Compound	Case	Theory	Transition-state interatomic distance of the H–F bond made in the reaction [angstrom]	Transition-state interatomic distance of the Ti–N bond made in the reaction [angstrom]	d(N–H) at the TS (bond cleaved) [angstrom]	d(Ti–F) at the TS (bond cleaved) [angstrom]	Lower bound on ν$_{imag}$ at the transition state [1/cm]
TiN(111), with a full layer of NH in the places of the next N	reaction N-TiF3* + NH3 → N-TiF2(NH2)* + HF (co-reactant's ligand exchange; following N-H* + TiF4 → N-TiF3* + HF; the grafted Ti is bonded to one N of the surface), 0.93 nm² cell	r²SCAN+rVV10	1.30	2.08	1.15	3.01	161